First-principles data

With DFT-PBEsol, we obtain for a phosphorus-for-silicon substitution (P<sub>Si</sub>) (next to 2 Si and 2 Sn) in SnSi<sub>3</sub> in #10 (P doping level: 4.17%) a calculated gap between filled and empty levels of 0.000 eV. Calculations on a neutral selenium vacancy (V<sub>Se</sub>) (site 1 of 4) in HfZrSe<sub>4</sub> in #164 (periodic cell with 36 atoms) with PBE+D3(BJ) yield a calculated gap between filled and empty levels of 0.000 eV. Calculations on a molybdenum-for-niobium substitution (Mo<sub>Nb</sub>) in K<sub>2</sub>NbBiO<sub>6</sub> in #225 (1 out of 4) with DFT-PBE yield a calculated gap between filled and empty levels of 0.000 eV. Calculations on Ge<sub>2</sub>STe in #6 with DFT-PBEsol (remark: doubtful: the k-points may have missed a band edge, or a crossing of bands) yield a calculated gap between filled and empty levels of 0.101 eV. Calculations on a neutral oxygen vacancy (V<sub>O</sub>) (6-fold site) in BaPbZr<sub>2</sub>O<sub>6</sub> in #38 (periodic cell with 30 atoms) with DFT-PBEsol (remark: doubtful) yield a calculated gap between filled and empty levels of 0.195 eV. Calculations on a neutral indium-on-phosphorus antisite defect (In<sub>P</sub>) (site 3 of 3) in In<sub>7</sub>P<sub>5</sub>As<sub>2</sub> in #1 (periodic cell with 28 atoms) with DFT (LDA) yield a calculated gap between filled and empty levels of 0.000 eV. With DFT-PBE, we obtain for a neutral gallium vacancy (V<sub>Ga</sub>) (site 1 of 4) in InGa<sub>2</sub>As<sub>3</sub> in #156 (periodic cell with 36 atoms) (remark: doubtful: the moment doesn't fit the electron count, so bands are partly filled on this k-mesh) a calculated gap between filled and empty levels of 0.000 eV. Calculations on a neutral silicon vacancy (V<sub>Si</sub>) (site 1 of 7) in SnSi<sub>7</sub> in #8 (periodic cell with 32 atoms) with DFT-PBEsol yield a calculated gap between filled and empty levels of 0.000 eV. With BLYP, we obtain for a cadmium-for-lead substitution (Cd<sub>Pb</sub>) in inverse perovskite Ca<sub>3</sub>PbO (1 out of 8) a calculated gap between filled and empty levels of 0.000 eV. With revTPSS, we obtain for a neutral aluminum-on-indium antisite defect (Al<sub>In</sub>) (site 1 of 4) in In<sub>4</sub>Al<sub>2</sub>PSb<sub>5</sub> in #156 (periodic cell with 36 atoms) a calculated gap between filled and empty levels of 0.000 eV. With DFT (LDA), we obtain for a sheet of C (under +2% of biaxial strain in its plane) a calculated gap between filled and empty levels of 0.000 eV. With r2SCAN+rVV10, we obtain for a neutral tellurium vacancy (V<sub>Te</sub>) (site 2 of 4) in WMo<sub>3</sub>Te<sub>8</sub> in #25 (periodic cell with 24 atoms) a calculated gap between filled and empty levels of 0.193 eV. With DFT (LDA), we obtain for an oxygen-for-nitrogen substitution (O<sub>N</sub>) (next to 4 Al) in InGa<sub>3</sub>Al<sub>2</sub>N<sub>6</sub> in #156 (1 out of 18) a calculated gap between filled and empty levels of 0.000 eV. With DFT (r2SCAN), we obtain for Ga<sub>4</sub>Al<sub>2</sub>As<sub>5</sub>N in #6 a calculated gap between filled and empty levels of 0.000 eV. Calculations on Bi substituting for Mo (site 3 of 4) in Mo4S5SeTe2 in P3m1 (25% Bi) with DFT (LDA) yield a calculated gap between filled and empty levels of 0.000 eV. Calculations on a neutral Sr vacancy in Sr6GaN5 in P63/mcm (24-atom cell) with hybrid DFT (HSE06) yield a calculated gap between filled and empty levels of 0.817 eV, a net spin moment of the cell of 2 μB and a largest spin moment on one atom of 0.568 μB.